Q: What does HSE06 give for barium tungstate in P2_1/c?
A: The calculated least direct gap is 5.26 eV.

Task: estimate the HSE06 result for PtSiS in R3.
Answer: calculated least direct gap 2.39 eV

Q: What does HSE06 give for Cs2RbBiTe3 in P2_13?
A: The calculated least direct gap is 2.25 eV and the calculated band gap with spin-orbit coupling is 1.87 eV.

Task: estimate the HSE06 result for Zn11SiSb10 in P1.
Answer: calculated least direct gap 0.61 eV

Q: What does HSE06 give for CsSbO3 in R-3?
A: The calculated least direct gap is 4.54 eV and the calculated band gap with spin-orbit coupling is 4.35 eV.

Task: estimate the HSE06 result for CsGaSCl2 in Pnma.
Answer: calculated least direct gap 4.77 eV, calculated band gap with spin-orbit coupling 4.75 eV, density 2.97 g/cm³ and energy above competing phases -17 meV/atom

Q: What does HSE06 give for CsSbAs in Fmmm?
A: The calculated least direct gap is 1.73 eV and the calculated band gap with spin-orbit coupling is 1.40 eV.

Q: What does HSE06 give for scandium dioxide in C2/m?
A: The calculated least direct gap is 5.46 eV.